Simulation summary

G₀W₀@r2SCAN run on Sn2Sb (space group #164) finished: inelastic lifetime τ of 2 eV electrons in the G0W0 approximation = 9.3 fs, G0W0 electron inelastic mean free path at 2 eV = 14.2 nm, G0W0 electron inelastic mean free path at 5 eV = 3.6 nm, G0W0 quasiparticle lifetime of holes 2 eV below the Fermi level = 7.6 fs, inelastic mean free path (IMFP) of 2 eV holes from G₀W₀ = 8.1 nm
G₀W₀@r2SCAN run on GaAg4Pt2 (space group #139) finished: inelastic lifetime τ of 2 eV electrons in the G0W0 approximation = 14.4 fs, G0W0 electron inelastic mean free path at 2 eV = 17.9 nm, G0W0 electron inelastic mean free path at 5 eV = 3.6 nm, G0W0 quasiparticle lifetime of holes 2 eV below the Fermi level = 16.0 fs, inelastic mean free path (IMFP) of 2 eV holes from G₀W₀ = 5.2 nm
G₀W₀@r2SCAN run on GaCu3Te4 (space group #31), start: r²SCAN finished: inelastic lifetime τ of 2 eV electrons in the G0W0 approximation = 16.2 fs, G0W0 electron inelastic mean free path at 2 eV = 4.2 nm, G0W0 quasiparticle lifetime of holes 2 eV below the Fermi level = 2.1 fs, inelastic mean free path (IMFP) of 2 eV holes from G₀W₀ = 0.2 nm, G0W0 electron inelastic mean free path at 5 eV = 0.9 nm
G₀W₀@r2SCAN run on Ti3Li2Sb3 (space group #193), start: r²SCAN finished: inelastic lifetime τ of 2 eV electrons in the G0W0 approximation = 2.9 fs, G0W0 electron inelastic mean free path at 2 eV = 0.3 nm, G0W0 quasiparticle lifetime of holes 2 eV below the Fermi level = 5.1 fs, inelastic mean free path (IMFP) of 2 eV holes from G₀W₀ = 1.0 nm, G0W0 electron inelastic mean free path at 5 eV = 0.4 nm
G₀W₀@r2SCAN run on HfGe (space group Pnma), start: r²SCAN finished: inelastic lifetime τ of 2 eV electrons in the G0W0 approximation = 12.5 fs, G0W0 electron inelastic mean free path at 2 eV = 6.3 nm, G0W0 quasiparticle lifetime of holes 2 eV below the Fermi level = 12.1 fs, inelastic mean free path (IMFP) of 2 eV holes from G₀W₀ = 4.4 nm, G0W0 electron inelastic mean free path at 5 eV = 0.8 nm
G₀W₀@r2SCAN run on YGe3 (space group #63), start: r²SCAN finished: inelastic lifetime τ of 2 eV electrons in the G0W0 approximation = 14.5 fs, G0W0 electron inelastic mean free path at 2 eV = 9.6 nm, G0W0 quasiparticle lifetime of holes 2 eV below the Fermi level = 9.9 fs, inelastic mean free path (IMFP) of 2 eV holes from G₀W₀ = 5.6 nm, G0W0 electron inelastic mean free path at 5 eV = 1.4 nm
G₀W₀@r2SCAN run on Sn2AsTe (space group #166) finished: inelastic lifetime τ of 2 eV electrons in the G0W0 approximation = 15.6 fs, G0W0 electron inelastic mean free path at 2 eV = 17.9 nm, G0W0 electron inelastic mean free path at 5 eV = 2.5 nm, G0W0 quasiparticle lifetime of holes 2 eV below the Fermi level = 7.8 fs, inelastic mean free path (IMFP) of 2 eV holes from G₀W₀ = 7.2 nm
G₀W₀@r2SCAN run on ordered CuSe0.5S0.5 (space group #160), start: r²SCAN finished: inelastic lifetime τ of 2 eV electrons in the G0W0 approximation = 7.1 fs, G0W0 electron inelastic mean free path at 2 eV = 1.2 nm, G0W0 quasiparticle lifetime of holes 2 eV below the Fermi level = 1.9 fs, inelastic mean free path (IMFP) of 2 eV holes from G₀W₀ = 0.2 nm, G0W0 electron inelastic mean free path at 5 eV = 1.8 nm
G₀W₀@r2SCAN run on Sc3Se3S (space group #214), start: r²SCAN finished: inelastic lifetime τ of 2 eV electrons in the G0W0 approximation = 1.7 fs, G0W0 electron inelastic mean free path at 2 eV = 0.2 nm, G0W0 electron inelastic mean free path at 5 eV = 0.7 nm
G₀W₀@r2SCAN run on AlGe (space group #51), start: r²SCAN finished: inelastic lifetime τ of 2 eV electrons in the G0W0 approximation = 13.8 fs, G0W0 electron inelastic mean free path at 2 eV = 7.8 nm, G0W0 quasiparticle lifetime of holes 2 eV below the Fermi level = 13.1 fs, inelastic mean free path (IMFP) of 2 eV holes from G₀W₀ = 8.5 nm, G0W0 electron inelastic mean free path at 5 eV = 2.1 nm
G₀W₀@r2SCAN run on Po2Te (space group #164) finished: inelastic lifetime τ of 2 eV electrons in the G0W0 approximation = 5.1 fs, G0W0 electron inelastic mean free path at 2 eV = 6.1 nm, G0W0 electron inelastic mean free path at 5 eV = 6.3 nm, G0W0 quasiparticle lifetime of holes 2 eV below the Fermi level = 6.1 fs, inelastic mean free path (IMFP) of 2 eV holes from G₀W₀ = 8.8 nm
G₀W₀@r2SCAN run on Li5Be12Al12 (space group I-43m), start: r²SCAN finished: inelastic lifetime τ of 2 eV electrons in the G0W0 approximation = 15.5 fs, G0W0 electron inelastic mean free path at 2 eV = 7.1 nm, G0W0 quasiparticle lifetime of holes 2 eV below the Fermi level = 9.5 fs, inelastic mean free path (IMFP) of 2 eV holes from G₀W₀ = 4.9 nm, G0W0 electron inelastic mean free path at 5 eV = 1.4 nm
G₀W₀@r2SCAN run on Ag2Ti (space group #164) finished: inelastic lifetime τ of 2 eV electrons in the G0W0 approximation = 2.7 fs, G0W0 electron inelastic mean free path at 2 eV = 0.9 nm, G0W0 electron inelastic mean free path at 5 eV = 0.9 nm, G0W0 quasiparticle lifetime of holes 2 eV below the Fermi level = 3.0 fs, inelastic mean free path (IMFP) of 2 eV holes from G₀W₀ = 2.3 nm
G₀W₀@r2SCAN run on TlTiSe2 (space group P63/mmc), start: r²SCAN finished: inelastic lifetime τ of 2 eV electrons in the G0W0 approximation = 2.1 fs, G0W0 electron inelastic mean free path at 2 eV = 0.9 nm, G0W0 quasiparticle lifetime of holes 2 eV below the Fermi level = 9.4 fs, inelastic mean free path (IMFP) of 2 eV holes from G₀W₀ = 4.6 nm, G0W0 electron inelastic mean free path at 5 eV = 0.7 nm
G₀W₀@r2SCAN run on AgSb2As (space group #99) finished: inelastic lifetime τ of 2 eV electrons in the G0W0 approximation = 7.3 fs, G0W0 electron inelastic mean free path at 2 eV = 8.2 nm, G0W0 electron inelastic mean free path at 5 eV = 2.4 nm, G0W0 quasiparticle lifetime of holes 2 eV below the Fermi level = 6.5 fs, inelastic mean free path (IMFP) of 2 eV holes from G₀W₀ = 6.6 nm
G₀W₀@r2SCAN run on SnCu2Li (space group #225) finished: inelastic lifetime τ of 2 eV electrons in the G0W0 approximation = 23.4 fs, G0W0 electron inelastic mean free path at 2 eV = 20.8 nm, G0W0 electron inelastic mean free path at 5 eV = 4.1 nm, G0W0 quasiparticle lifetime of holes 2 eV below the Fermi level = 12.5 fs, inelastic mean free path (IMFP) of 2 eV holes from G₀W₀ = 6.5 nm
G₀W₀@r2SCAN run on RuW4Ta (space group #99), start: r²SCAN finished: inelastic lifetime τ of 2 eV electrons in the G0W0 approximation = 9.9 fs, G0W0 electron inelastic mean free path at 2 eV = 4.4 nm, G0W0 quasiparticle lifetime of holes 2 eV below the Fermi level = 13.5 fs, inelastic mean free path (IMFP) of 2 eV holes from G₀W₀ = 5.9 nm, G0W0 electron inelastic mean free path at 5 eV = 1.2 nm
G₀W₀@r2SCAN run on ReGe2 (space group #12), start: r²SCAN finished: inelastic lifetime τ of 2 eV electrons in the G0W0 approximation = 9.4 fs, G0W0 electron inelastic mean free path at 2 eV = 3.7 nm, G0W0 quasiparticle lifetime of holes 2 eV below the Fermi level = 5.4 fs, inelastic mean free path (IMFP) of 2 eV holes from G₀W₀ = 1.7 nm, G0W0 electron inelastic mean free path at 5 eV = 1.8 nm
G₀W₀@r2SCAN run on Pt2NiV (space group #59), start: r²SCAN finished: inelastic lifetime τ of 2 eV electrons in the G0W0 approximation = 3.3 fs, G0W0 electron inelastic mean free path at 2 eV = 2.1 nm, G0W0 quasiparticle lifetime of holes 2 eV below the Fermi level = 2.7 fs, inelastic mean free path (IMFP) of 2 eV holes from G₀W₀ = 0.6 nm, G0W0 electron inelastic mean free path at 5 eV = 1.3 nm
G₀W₀@r2SCAN run on SnSb2 (space group #65) finished: inelastic lifetime τ of 2 eV electrons in the G0W0 approximation = 9.3 fs, G0W0 electron inelastic mean free path at 2 eV = 13.5 nm, G0W0 electron inelastic mean free path at 5 eV = 3.3 nm, G0W0 quasiparticle lifetime of holes 2 eV below the Fermi level = 7.7 fs, inelastic mean free path (IMFP) of 2 eV holes from G₀W₀ = 8.6 nm
G₀W₀@r2SCAN run on ordered Ga0.2Al0.8 (space group #166) finished: inelastic lifetime τ of 2 eV electrons in the G0W0 approximation = 16.6 fs, G0W0 electron inelastic mean free path at 2 eV = 25.0 nm, G0W0 electron inelastic mean free path at 5 eV = 4.8 nm, G0W0 quasiparticle lifetime of holes 2 eV below the Fermi level = 13.6 fs, inelastic mean free path (IMFP) of 2 eV holes from G₀W₀ = 19.2 nm
G₀W₀@r2SCAN run on ZnCuSi (space group #194) finished: inelastic lifetime τ of 2 eV electrons in the G0W0 approximation = 9.7 fs, G0W0 electron inelastic mean free path at 2 eV = 9.7 nm, G0W0 electron inelastic mean free path at 5 eV = 2.5 nm, G0W0 quasiparticle lifetime of holes 2 eV below the Fermi level = 12.0 fs, inelastic mean free path (IMFP) of 2 eV holes from G₀W₀ = 10.5 nm
G₀W₀@r2SCAN run on yttrium monotelluride (YTe) (space group #63), start: r²SCAN finished: inelastic lifetime τ of 2 eV electrons in the G0W0 approximation = 4.3 fs, G0W0 electron inelastic mean free path at 2 eV = 1.5 nm, G0W0 quasiparticle lifetime of holes 2 eV below the Fermi level = 14.7 fs, inelastic mean free path (IMFP) of 2 eV holes from G₀W₀ = 6.3 nm, G0W0 electron inelastic mean free path at 5 eV = 0.6 nm
G₀W₀@r2SCAN run on Y4ON3 (space group #221), start: r²SCAN finished: inelastic lifetime τ of 2 eV electrons in the G0W0 approximation = 5.0 fs, G0W0 electron inelastic mean free path at 2 eV = 4.0 nm, G0W0 quasiparticle lifetime of holes 2 eV below the Fermi level = 30.7 fs, inelastic mean free path (IMFP) of 2 eV holes from G₀W₀ = 10.6 nm, G0W0 electron inelastic mean free path at 5 eV = 0.9 nm
G₀W₀@r2SCAN run on AlZn2Ag (space group #25) finished: inelastic lifetime τ of 2 eV electrons in the G0W0 approximation = 13.9 fs, G0W0 electron inelastic mean free path at 2 eV = 19.7 nm, G0W0 electron inelastic mean free path at 5 eV = 3.9 nm, G0W0 quasiparticle lifetime of holes 2 eV below the Fermi level = 14.5 fs, inelastic mean free path (IMFP) of 2 eV holes from G₀W₀ = 16.9 nm
G₀W₀@r2SCAN run on PdBa6Rb2 (space group #164), start: r²SCAN finished: inelastic lifetime τ of 2 eV electrons in the G0W0 approximation = 2.3 fs, G0W0 electron inelastic mean free path at 2 eV = 0.4 nm, G0W0 quasiparticle lifetime of holes 2 eV below the Fermi level = 1.6 fs, inelastic mean free path (IMFP) of 2 eV holes from G₀W₀ = 0.5 nm, G0W0 electron inelastic mean free path at 5 eV = 0.2 nm
G₀W₀@r2SCAN run on InPd2Ti3O (space group #227), start: r²SCAN finished: inelastic lifetime τ of 2 eV electrons in the G0W0 approximation = 2.6 fs, G0W0 electron inelastic mean free path at 2 eV = 0.3 nm, G0W0 quasiparticle lifetime of holes 2 eV below the Fermi level = 4.3 fs, inelastic mean free path (IMFP) of 2 eV holes from G₀W₀ = 0.9 nm, G0W0 electron inelastic mean free path at 5 eV = 0.3 nm
G₀W₀@r2SCAN run on MgAu4Cd3 (space group Im-3m), start: r²SCAN finished: inelastic lifetime τ of 2 eV electrons in the G0W0 approximation = 16.6 fs, G0W0 electron inelastic mean free path at 2 eV = 21.8 nm, G0W0 quasiparticle lifetime of holes 2 eV below the Fermi level = 14.5 fs, inelastic mean free path (IMFP) of 2 eV holes from G₀W₀ = 16.7 nm, G0W0 electron inelastic mean free path at 5 eV = 4.5 nm
G₀W₀@r2SCAN run on Ag3Ge (space group #59), start: r²SCAN finished: inelastic lifetime τ of 2 eV electrons in the G0W0 approximation = 12.9 fs, G0W0 electron inelastic mean free path at 2 eV = 10.3 nm, G0W0 quasiparticle lifetime of holes 2 eV below the Fermi level = 11.4 fs, inelastic mean free path (IMFP) of 2 eV holes from G₀W₀ = 7.8 nm, G0W0 electron inelastic mean free path at 5 eV = 2.5 nm
G₀W₀@r2SCAN run on Zn3Ag (space group #221) finished: inelastic lifetime τ of 2 eV electrons in the G0W0 approximation = 12.8 fs, G0W0 electron inelastic mean free path at 2 eV = 20.5 nm, G0W0 electron inelastic mean free path at 5 eV = 4.8 nm, G0W0 quasiparticle lifetime of holes 2 eV below the Fermi level = 13.3 fs, inelastic mean free path (IMFP) of 2 eV holes from G₀W₀ = 16.9 nm
G₀W₀@r2SCAN run on HfBeGa2 (space group P4/mmm) finished: inelastic lifetime τ of 2 eV electrons in the G0W0 approximation = 16.9 fs, G0W0 electron inelastic mean free path at 2 eV = 11.4 nm, G0W0 electron inelastic mean free path at 5 eV = 2.0 nm, G0W0 quasiparticle lifetime of holes 2 eV below the Fermi level = 18.1 fs, inelastic mean free path (IMFP) of 2 eV holes from G₀W₀ = 11.4 nm
G₀W₀@r2SCAN run on HfTi3N4 (space group Pm-3m) finished: inelastic lifetime τ of 2 eV electrons in the G0W0 approximation = 2.4 fs, G0W0 electron inelastic mean free path at 2 eV = 0.5 nm, G0W0 electron inelastic mean free path at 5 eV = 0.3 nm, G0W0 quasiparticle lifetime of holes 2 eV below the Fermi level = 3.9 fs, inelastic mean free path (IMFP) of 2 eV holes from G₀W₀ = 3.0 nm